Crystal; Symmetry; Case; Functional; Remark; Result
cleavage of the Si–O bond in the Ga silicate model cluster Si(OH)₃-OGa(OH)₂(H₂O) by aqueous HF₂⁻; -; with 3 extra explicit water molecules and 1 M etchant, via an associative route; ωB97M-V/C-PCM//B3LYP-D4; "this method missed its lab check; the metal has fewer neighbors than in many solids, so may react far more easily than its film; the metal may hold too few waters; forms with a further bridge, which can be much lower, were left out"; "ΔG‡(25 °C, largest rise from reactants or any earlier minimum) 41.7 kJ/mol; log10(k_Eyring/s⁻¹) per bond at 25 °C with 1 mol/L etchant 5.5"
diamond cubic Si; -; defect pair of a Ga substitutional and a Se substitutional, charge 0, spin 1/2, about C3v symmetry, nucleus: Si with 4 Si at 2.36 Å, 4.49 Å from the atom with the most spin, mean of 3 alike; hybrid DFT (HSE06); probably depends on the cell's size; "Voronoi atomic spin population ρ 0.001 electrons; Ns↑ − Ns↓ in the atom's PAW sphere 0.001 electrons"
Al(CH₃)₂* dissociation to Al(CH₃)* and CH₃* on Al–Co-terminated CoAl(110) with an adlayer of 14.3 Al atoms nm⁻²; -; in-plane cell area 0.91 nm²; r²SCAN+rVV10//rev-vdW-DF2; "the same calculation in rev-vdW-DF2 missed its lab check on clean surfaces' barriers; an adsorbed state may be short-lived; no saddle, as the path falls straight to the products; the slab's lower magnetic state isn't used; the top lies below the separated reactants or products"; barrier along the proposed path, relative to the adsorbed reactant -0.09 eV
Ge(111), with one H on each top Ge atom; -; "etch step (*Ge)2GeI2 + I2(g) → (*Ge)GeI3 + *GeI (I2 breaking the Ge-Ge back bond; once the site has reacted with 1 HI), 1.25 nm² cell"; r²SCAN+rVV10; "this method missed its lab check on barriers; a ligand bridges two atoms, which the equation doesn't show; a lower path may exist; other bonds change too"; backward reaction barrier 0.37 eV
regular Ge-Ge bond with 2 added H atoms near the GeO₂/Ge(001) interface; -; 1.1 Å deep in Ge, measured from interface 1; DFT (r2SCAN); "one site in one model; this method missed its lab check"; "d(Ge-H), q = 0 1.526 angstrom; harmonic ν(Ge-H) at charge state 0 2145 1/cm; anharmonic Ge–H stretching frequency, charge state 0 2078 1/cm; harmonic vibrational frequency of the Ge-D stretch, charge 0 1528 1/cm; anharmonic Ge–D stretching-mode wavenumber (q = 0) 1494 1/cm"
wurtzite AlN; P6₃mc; defect pair of Ti on the Al site and H at an interstitial site, charge +1, spin 1/2, about Cs symmetry, nucleus: N with 1 H at 1.03 Å, 3 Al at 1.96 to 1.98 Å and 1 Ti at 2.14 Å, 2.14 Å from the atom with the most spin; hybrid DFT (HSE06); this charge is never the stable one; "¹⁴N principal hyperfine coupling constant (smallest in magnitude) -0.87 MHz; intermediate-magnitude principal value of the ¹⁴N hyperfine tensor -3.14 MHz; principal ¹⁴N hyperfine coupling constant of largest magnitude -4.61 MHz; core contribution to A_iso(¹⁴N) -0.84 MHz"
tungsten silicide (WSi₂); I4/mmm; self-supporting film (orientation (110), thickness 1.14 nm), thickness: 5 atomic layers, top-side adsorbate: ordered F at 5.6 atoms/nm², temperature: 300 K, transport direction: [11̄1̄]; PBEsol on rescaled r²SCAN geometries; "not checked against measurements; functionals differ widely on its moments"; "Sharvin conductance per unit width with EF shifted by -0.2 eV 5.80 G₀/nm; Sharvin conductance per unit width with EF shifted by -0.1 eV 6.94 G₀/nm; Sharvin conductance per unit width with EF shifted by +0.1 eV 6.03 G₀/nm; Sharvin conductance per unit width with EF shifted by +0.2 eV 5.45 G₀/nm"
amorphous AlOF; -; ligand transfer F* + Ga(CH3)3 → CH3* + GaF(CH3)2, which hands CH3 to a top Al atom (originally bonded to 4 F and 2 O), 1.39 nm² cell; r²SCAN+rVV10; "not checked against measurements; one site of one small amorphous model; the ligand ends on another atom; the starting site has a lower form"; "reaction energy ΔE = E(separated products) − E(separated reactants) 0.92 eV; product desorption energy 1.16 eV"
the gas-phase dissociative electron attachment e⁻ + ScEt3 → ScEt2⁻ + C2H5; -; -; CCSD(T)//ωB97X-D3(BJ); "not checked against measurements; spin-contaminated"; 0 K thermochemical threshold energy 2.11 eV
carbon-doped oxide (SiCOH) with one CH3 per Si (amorphous Si₂₂C₂₂O₃₃H₆₆ model); -; one NO molecule, guest in the most stable position of one cell, its centre 1.07 Å from the nearest atom of the empty glass, nearest guest–host pair O–H at 2.72 Å; r²SCAN on r²SCAN+rVV10 geometries; "not checked against measurements; the glass is a bond-switching model; the search can miss sites where the gas takes an electron or reacts"; gas insertion energy E_ins (w.r.t. the free gas, negative for binding) -0.08 eV
gaseous SF2Cl; -; name: chlorodifluorosulfur; G0W0@ωB97X-D3(BJ)//ωB97X-D3(BJ); not checked against measurements; "binding energy of occupied level 1, counted from the highest, with levels of like energy grouped 10.4 eV; binding energy of occupied level 2, counted from the highest, with levels of like energy grouped 11.8 eV; binding energy of occupied level 3, counted from the highest, with levels of like energy grouped 12.1 eV; binding energy of occupied level 4, counted from the highest, with levels of like energy grouped 12.2 eV; binding energy of occupied level 5, counted from the highest, with levels of like energy grouped 12.4 eV; binding energy of occupied level 6, counted from the highest, with levels of like energy grouped 13.3 eV"
hafnium oxide (HfO₂); Pca2₁; defect pair of F on the O site and Sc on the Hf site, +1 charge state, spin-1/2, at the O site with 3 Hf neighbors at an average distance of 2.10 Å, near-C1 symmetry; hybrid DFT (HSE06); "a lower, rearranged state exists; the electron may be partly the host's own"; "total spin-up minus spin-down population of the F atoms 0.00 electrons; total spin-up minus spin-down population of the Hf atoms -0.03 electrons; total spin-up minus spin-down population of the O atoms 1.04 electrons; total spin-up minus spin-down population of the Sc atoms -0.01 electrons"
initial complex formed between ScBr₃ and SiF₂ in the gas phase en route to the insertion product Sc(SiBrF₂)Br₂; -; singlet state; PW6B95-D3(BJ)//ωB97X-D3(BJ); not checked against measurements; H − H(separated reactants) at 298 K -111.0 kJ/mol
pristine Co(0001); -; "Co atom (in C11H10Co2O5; bonded to 5 C, and to 2 Co of the surface) of the adsorbed product of the step CCTBA → CO* + C11H10Co2O5* (CCTBA dissociates at its Co-C bond), at a coverage of 1.19/nm²"; r²SCAN ΔSCF on r²SCAN+rVV10 geometries; "not checked against measurements; the product may have lower forms; less sure for a transition metal in a compound"; "core-level Co 2p3/2 binding-energy shift (relative to Co bonded to 5 C and Co in gaseous CCTBA, after adding the adsorbate-free surface's work function) -2.77 eV; initial-state part of the Co 2p3/2 shift (relative to Co bonded to 5 C and Co in gaseous CCTBA, after adding the adsorbate-free surface's work function) -0.41 eV; final-state (screening) part of the Co 2p3/2 shift (relative to Co bonded to 5 C and Co in gaseous CCTBA, after adding the adsorbate-free surface's work function) -2.36 eV"
Zn2SnO4 (P4122) with Ta on 25% of the Sn sites (3.1×10²¹ cm⁻³); -; periodic array of neutral dopants, at the undoped r2SCAN lattice, no spin-orbit coupling; DFT (r2SCAN); the same calculation in HSE06 missed its lab check; "theoretical band-gap change ΔEg for jellium electron doping of the pure host to the same carrier concentration -0.042 eV; increase in the optical gap ΔEg,opt (undoped host, equal electron density in jellium) 1.892 eV; m*e,opt of the undoped host at matched carrier density with jellium compensation 0.585 m₀; unscreened plasma energy ħω_p of the undoped host at the same electron density in jellium 2.70 eV"
reduced-density amorphous InGaZnO₄ (ρ = 4.75 g cm⁻³); -; "O atom (bonded to 1 In, 1 Ga and 1 Zn; 2.74 Å from the defect) at an O vacancy holding two H (charge 0; as two H on metals; the missing O was bonded to 2 In, 1 Ga and 1 Zn; nearest metals In at 2.0 Å, Ga at 2.3 Å, Zn at 2.6 Å, In at 2.6 Å and Zn at 3.5 Å)"; HSE06 on r²SCAN geometries; "such values missed their lab check; a learned potential made the glass; includes a lasting rearrangement of the glass"; oxygen-17 quadrupolar coupling C_Q 5.52 MHz
a shorted capacitor of tetragonal (P4mm) KNbO3 (001) between TiN(001) electrodes; -; 16 cation planes thick, ending in NbO2 below and KO above, rock-salt TiN strained to fit the film, started as one domain, polarized away from the top interface; TASK on r²SCAN+rVV10 geometries; "the same calculation in HSE06 missed its lab check; the electrode is strained by up to 6.0%; sensitive to the k-mesh; carriers spilled into the film in r2SCAN+rVV10, so barriers and fields reflect a pinned band edge, not the interface"; "electron Schottky barrier height with polarization pointing away from the interface -0.38 eV; φBn at the interface where P points from the film into the electrode -0.29 eV; Schottky barrier for holes ΦBp (P away from the contact) 2.83 eV; hole barrier height for polarization directed toward the interface 2.73 eV"
β-Si3N4(0001) with 6.0 OH and 6.0 NH per nm²; -; "C atom (bonded to 3 H and Al; one of 2 alike) of intact adsorbed AlMe2Cl, coverage 0.67 per nm²"; r²SCAN ΔSCF on r²SCAN+rVV10 geometries; "its lab check passed, but had no case like this; the surface is metastable, as it has a lower form; a bond of the surface opens"; C 1s core ionization energy (relative to the vacuum level of the surface with no adsorbate, calibrated using one experimental peak) 287.93 eV
Ni at the Σ11 (113)[1-10] symmetric tilt grain boundary in bcc Mo; -; 1.01 solute atoms per nm²; RPBE; the same calculation in r2SCAN missed its lab check; min. E_seg, E(most stable segregation site) − E(most stable site in bulk Mo) -1.29 eV
GeSe glass; -; reaction Ge-Ge + H2S → Ge-SH + H-Ge of one molecule with one Ge-Ge bond, single reaction site chosen for low ETS, 2.6 Å bond, first shell of attacked Ge: 2 Se and 1 Ge, of leaving Ge: 2 Se and 2 Ge, θ at the leaving atom = 103°, 110° and 127° relative to the bond; r²SCAN on r²SCAN+rVV10 geometries; "barely checked against measurements; a learned potential made the glass; other bonds change too; probably about 0.2 eV too low, to judge by coupled cluster on molecules; includes a lasting rearrangement of the glass"; transition-state energy relative to the gas-phase molecule and pristine glass 1.22 eV
H_i in the interfacial region of Si₂N₂O on Si(001); -; 0.4 Å from interface 2 in a-Si₂N₂O, bonded to 1 N for q = +1 and to 1 N for q = -1; hybrid DFT (HSE06); "one site in one model; one charge is only metastable; the H stays a proton, with its electrons on the stack's own atoms; this method missed its lab check"; "thermodynamic charge-state transition energy (+1/0) from the top of the silicon valence band 1.83 eV; trap level depth Ec − Et for the +1/0 transition, relative to Ec of silicon -0.71 eV; +1/0 CTL referenced to the VBM of amorphous Si₂N₂O 3.60 eV; EC − Et (+1/0, a-Si₂N₂O) 1.41 eV; thermodynamic charge-state transition energy (+1/-1) from the top of the silicon valence band 1.37 eV; trap level depth Ec − Et for the +1/-1 transition, relative to Ec of silicon -0.24 eV"
amorphous Al₂O₃ with 7.2 OH groups/nm²; -; "Zr atom (in C8H25N4Zr; bonded to 4 N, and to 2 O of the surface) of reacted Zr(NMe2)4 (turned into C8H25N4Zr (with H from the slab, on O)), at a coverage of 0.45/nm²"; r²SCAN ΔSCF on r²SCAN+rVV10 geometries; "its lab check passed, but had no case like this; one small patch, and a learned potential made the glass; the surface is metastable, as it has a lower form; its calibration, in a metal, may not carry over; other products may be lower; less sure for a transition metal in a compound"; Zr 3d5/2 core ionization energy (relative to the vacuum level of the surface with no adsorbate, calibrated using one experimental peak) 185.37 eV
low quartz (SiO₂); -; defect pair of F on the O site and Hf on the Si site, charge 0, spin 1/2, about C1 symmetry, nucleus: Hf with 3 O at 1.91 to 1.92 Å and 1 F at 1.99 Å, part of the defect, 2.94 Å from the atom with the most spin; DD-PBE0 on HSE06 geometries; "this charge is never the stable one; the isotropic part lacks core polarization"; "¹⁷⁷Hf isotropic hyperfine parameter a_iso 158 MHz; dipolar ¹⁷⁷Hf hyperfine coupling constant T (A∥ = a_iso + 2T) 17.0 MHz"
the gas-phase abstraction HfF4 + GeH3 → HfF3 + GeH3F; -; -; ωB97M-V//ωB97X-D3(BJ); "this method missed its lab check on transition metals' reaction enthalpies; strong spin-orbit coupling is left out"; "enthalpy change of the reaction at 298 K 131.9 kJ/mol; molar Gibbs energy change on reaction at 100 °C and a pressure of 1 bar 127.0 kJ/mol; molar Gibbs energy change on reaction at 200 °C and a pressure of 1 bar 126.3 kJ/mol; molar Gibbs energy change on reaction at 300 °C and a pressure of 1 bar 125.7 kJ/mol; molar Gibbs energy change on reaction at 400 °C and a pressure of 1 bar 125.3 kJ/mol"